Cu_4 on NH-terminated TiN(111), NH filling every site of the next N layer, lowest form found, unreacted with the surface; r2SCAN+rVV10 (remark: this method missed its lab check; an idealized termination); cluster binding energy per atom vs. separated adatoms on the surface (positive = bound): 0.33 eV; energy required to detach a single atom from the cluster onto the bare surface as an isolated adatom: 0.29 eV; energy per metal atom referenced to the bulk phase of the metal: 1.73 eV; binding energy per atom relative to free atoms (positive = bound): 2.41 eV; energy cost of dividing into two surface-bound clusters with 2 and 2 atoms: 1.13 eV
a 3-atom Au cluster on Si(111), with one H on each top Si atom, lowest form found, including any reaction with the surface; PBEsol (remark: the same calculation in r2SCAN+rVV10 missed its lab check; it reacts with the surface, and a lower structure may well be missing); cluster binding energy per atom vs. separated adatoms on the surface (positive = bound): 1.27 eV; energy per metal atom referenced to the bulk phase of the metal: 0.96 eV; binding energy per atom relative to free atoms (positive = bound): 2.77 eV
cluster of 2 Au atoms on the bare GaN(10-10) surface, lowest form found, unreacted with the surface; r2SCAN+rVV10 (remark: this method missed its lab check); cluster binding energy per atom vs. separated adatoms on the surface (positive = bound): 0.60 eV; energy required to detach a single atom from the cluster onto the bare surface as an isolated adatom: 1.20 eV; energy per metal atom referenced to the bulk phase of the metal: 0.92 eV; binding energy per atom relative to free atoms (positive = bound): 2.90 eV
a 3-atom Ir cluster on bare TaC(100), lowest form found, unreacted with the surface; RPBE (remark: the same calculation in r2SCAN+rVV10 missed its lab check); cluster binding energy per atom vs. separated adatoms on the surface (positive = bound): 0.58 eV; energy required to detach a single atom from the cluster onto the bare surface as an isolated adatom: 0.89 eV; energy per metal atom referenced to the bulk phase of the metal: 0.96 eV; binding energy per atom relative to free atoms (positive = bound): 5.57 eV
a 4-atom Ru cluster on Cu(100), lowest form found, unreacted with the surface; r2SCAN+rVV10 (remark: this method missed its lab check); cluster binding energy per atom vs. separated adatoms on the surface (positive = bound): 1.25 eV; energy required to detach a single atom from the cluster onto the bare surface as an isolated adatom: 2.47 eV; energy per metal atom referenced to the bulk phase of the metal: 1.57 eV; binding energy per atom relative to free atoms (positive = bound): 5.10 eV; energy cost of dividing into two surface-bound clusters with 2 and 2 atoms: 2.35 eV
Pt_2/W2N(001), tetragonal β-Mo2N prototype, unterminated, lowest form found, unreacted with the surface; r2SCAN+rVV10 (remark: this method missed its lab check; rests on an intact structure that is metastable against reacting with the surface; the slab's magnetism may be an artefact; the surface is metastable, as it has a lower form); cluster binding energy per atom vs. separated adatoms on the surface (positive = bound): -0.67 eV; energy required to detach a single atom from the cluster onto the bare surface as an isolated adatom: -1.33 eV; energy per metal atom referenced to the bulk phase of the metal: 0.19 eV; binding energy per atom relative to free atoms (positive = bound): 5.92 eV
a 2-atom Ir cluster on Ru(0001), with a full layer of H in fcc hollows, lowest form found, including any reaction with the surface; RPBE (remark: the same calculation in r2SCAN+rVV10 missed its lab check; it reacts with the surface, and a lower structure may well be missing); cluster binding energy per atom vs. separated adatoms on the surface (positive = bound): 0.42 eV; energy per metal atom referenced to the bulk phase of the metal: 1.12 eV; binding energy per atom relative to free atoms (positive = bound): 5.41 eV
6-atom ruthenium nucleus on the clean monoclinic ZrO2(-111) surface, lowest form found, unreacted with the surface; rev-vdW-DF2 (remark: the same calculation in r2SCAN+rVV10 missed its lab check; rests on an intact structure that is metastable against reacting with the surface); cluster binding energy per atom vs. separated adatoms on the surface (positive = bound): 1.75 eV; energy required to detach a single atom from the cluster onto the bare surface as an isolated adatom: 2.51 eV
4-atom silver cluster supported on bare β-Si3N4(0001), lowest form found, unreacted with the surface; HSE06+D3(BJ)//r2SCAN+rVV10 (remark: the same calculation in r2SCAN+rVV10 missed its lab check; the surface is metastable, as it has a lower form); cluster binding energy per atom vs. separated adatoms on the surface (positive = bound): 0.20 eV; binding energy per atom relative to free atoms (positive = bound): 2.48 eV; energy cost of dividing into two surface-bound clusters with 2 and 2 atoms: 0.19 eV
Al_4/Ge(100)-p(2×2), clean, asymmetric dimers, lowest form found, unreacted with the surface; r2SCAN+rVV10 (remark: this method missed its lab check); cluster binding energy per atom vs. separated adatoms on the surface (positive = bound): 0.48 eV; energy per metal atom referenced to the bulk phase of the metal: 0.26 eV; binding energy per atom relative to free atoms (positive = bound): 3.48 eV; energy cost of dividing into two surface-bound clusters with 2 and 2 atoms: -0.63 eV
monolayer WS2 with an adsorbed W_4 cluster, lowest form found, unreacted with the surface; rev-vdW-DF2 (remark: the same calculation in r2SCAN+rVV10 missed its lab check; rests on an intact structure that is metastable against reacting with the surface); cluster binding energy per atom vs. separated adatoms on the surface (positive = bound): 3.47 eV; energy required to detach a single atom from the cluster onto the bare surface as an isolated adatom: 5.53 eV; energy per metal atom referenced to the bulk phase of the metal: 3.63 eV; binding energy per atom relative to free atoms (positive = bound): 5.10 eV
a 4-atom Au cluster on bare TiC(100), lowest form found, unreacted with the surface; PBEsol (remark: the same calculation in r2SCAN+rVV10 missed its lab check); cluster binding energy per atom vs. separated adatoms on the surface (positive = bound): 0.67 eV; energy required to detach a single atom from the cluster onto the bare surface as an isolated adatom: 0.73 eV; energy per metal atom referenced to the bulk phase of the metal: 0.62 eV; binding energy per atom relative to free atoms (positive = bound): 3.11 eV; energy cost of dividing into two surface-bound clusters with 2 and 2 atoms: 1.29 eV
Ag5/Ag(111), lowest form found, unreacted with the surface; PBEsol (remark: the same calculation in r2SCAN+rVV10 missed its lab check); cluster binding energy per atom vs. separated adatoms on the surface (positive = bound): 0.28 eV; energy required to detach a single atom from the cluster onto the bare surface as an isolated adatom: 0.47 eV; energy per metal atom referenced to the bulk phase of the metal: 0.47 eV; binding energy per atom relative to free atoms (positive = bound): 2.62 eV; energy cost of dividing into two surface-bound clusters with 3 and 2 atoms: 0.78 eV
cluster of 2 Cu atoms on a 4H-SiC(0001) surface whose top-layer Si atoms are each terminated by a single H, lowest form found, unreacted with the surface; PBEsol (remark: the same calculation in r2SCAN+rVV10 missed its lab check; rests on an intact structure that is metastable against reacting with the surface); cluster binding energy per atom vs. separated adatoms on the surface (positive = bound): 0.75 eV; energy required to detach a single atom from the cluster onto the bare surface as an isolated adatom: 1.50 eV; energy per metal atom referenced to the bulk phase of the metal: 2.31 eV; binding energy per atom relative to free atoms (positive = bound): 1.77 eV
adsorbed Ta4 cluster on the basal plane of monolayer 1T-HfS2, lowest form found, unreacted with the surface; PBEsol (remark: the same calculation in r2SCAN+rVV10 missed its lab check; rests on an intact structure that is metastable against reacting with the surface); cluster binding energy per atom vs. separated adatoms on the surface (positive = bound): 0.21 eV; energy per metal atom referenced to the bulk phase of the metal: 2.38 eV; binding energy per atom relative to free atoms (positive = bound): 6.56 eV; energy cost of dividing into two surface-bound clusters with 2 and 2 atoms: 2.96 eV
a 5-atom Ni cluster on bare AlN(10-10), lowest form found, unreacted with the surface; rev-vdW-DF2 (remark: the same calculation in r2SCAN+rVV10 missed its lab check); cluster binding energy per atom vs. separated adatoms on the surface (positive = bound): 0.95 eV; energy required to detach a single atom from the cluster onto the bare surface as an isolated adatom: 1.36 eV; energy per metal atom referenced to the bulk phase of the metal: 1.07 eV; energy cost of dividing into two surface-bound clusters with 3 and 2 atoms: 1.04 eV
5-atom rhodium cluster adsorbed on the α-cristobalite SiO2(101) surface bearing 2.4 trimethylsiloxy and 2.4 OH groups per nm², lowest form found, unreacted with the surface; r2SCAN+rVV10 (remark: this method missed its lab check; an atom lies within the surface; may include a change of the surface itself; rests on an intact structure that is metastable against reacting with the surface); cluster binding energy per atom vs. separated adatoms on the surface (positive = bound): 1.33 eV; energy required to detach a single atom from the cluster onto the bare surface as an isolated adatom: 1.95 eV
Ni3 cluster adsorbed on the bare theta-TaN(0001) surface with Ta termination, lowest form found, unreacted with the surface; RPBE (remark: the same calculation in r2SCAN+rVV10 missed its lab check); cluster binding energy per atom vs. separated adatoms on the surface (positive = bound): -0.01 eV; energy required to detach a single atom from the cluster onto the bare surface as an isolated adatom: 0.00 eV; energy per metal atom referenced to the bulk phase of the metal: -0.41 eV; binding energy per atom relative to free atoms (positive = bound): 4.55 eV
cluster of 2 W atoms on the bare ZrN(100) surface, lowest form found, unreacted with the surface; PBEsol (remark: the same calculation in r2SCAN+rVV10 missed its lab check); cluster binding energy per atom vs. separated adatoms on the surface (positive = bound): 1.14 eV; energy required to detach a single atom from the cluster onto the bare surface as an isolated adatom: 2.27 eV; energy per metal atom referenced to the bulk phase of the metal: 3.21 eV; binding energy per atom relative to free atoms (positive = bound): 5.93 eV
monolayer MoS2 with an adsorbed Ti_5 cluster, lowest form found, unreacted with the surface; r2SCAN+rVV10 (remark: this method missed its lab check; rests on an intact structure that is metastable against reacting with the surface); cluster binding energy per atom vs. separated adatoms on the surface (positive = bound): 1.11 eV; energy required to detach a single atom from the cluster onto the bare surface as an isolated adatom: 1.41 eV; energy per metal atom referenced to the bulk phase of the metal: 1.34 eV; binding energy per atom relative to free atoms (positive = bound): 3.53 eV; energy cost of dividing into two surface-bound clusters with 3 and 2 atoms: 1.32 eV
a 2-atom Cu cluster on monolayer 1T-PtSe2, lowest form found, unreacted with the surface; PBEsol (remark: the same calculation in r2SCAN+rVV10 missed its lab check); cluster binding energy per atom vs. separated adatoms on the surface (positive = bound): 0.14 eV; energy required to detach a single atom from the cluster onto the bare surface as an isolated adatom: 0.28 eV; energy per metal atom referenced to the bulk phase of the metal: 1.77 eV; binding energy per atom relative to free atoms (positive = bound): 2.30 eV
adsorbed iridium cluster of 2 atoms on the clean W-terminated WC(0001) surface, lowest form found, unreacted with the surface; RPBE (remark: the same calculation in r2SCAN+rVV10 missed its lab check); cluster binding energy per atom vs. separated adatoms on the surface (positive = bound): -0.03 eV; energy required to detach a single atom from the cluster onto the bare surface as an isolated adatom: -0.07 eV; energy per metal atom referenced to the bulk phase of the metal: -0.03 eV; binding energy per atom relative to free atoms (positive = bound): 6.56 eV
cluster of 2 Mo atoms on the bare MgO(100) surface, lowest form found, unreacted with the surface; r2SCAN+rVV10 (remark: this method missed its lab check); cluster binding energy per atom vs. separated adatoms on the surface (positive = bound): 1.44 eV; energy required to detach a single atom from the cluster onto the bare surface as an isolated adatom: 2.87 eV; energy per metal atom referenced to the bulk phase of the metal: 3.91 eV; binding energy per atom relative to free atoms (positive = bound): 2.07 eV
a 6-atom Cu cluster on bare β-Mo2N(001), lowest form found, unreacted with the surface; RPBE (remark: the same calculation in r2SCAN+rVV10 missed its lab check; the flat form isn't level); cluster binding energy per atom vs. separated adatoms on the surface (positive = bound): 0.11 eV; energy required to detach a single atom from the cluster onto the bare surface as an isolated adatom: -0.04 eV; energy per metal atom referenced to the bulk phase of the metal: 0.30 eV; binding energy per atom relative to free atoms (positive = bound): 2.74 eV; energy cost of dividing into two surface-bound clusters with 3 and 3 atoms: 0.65 eV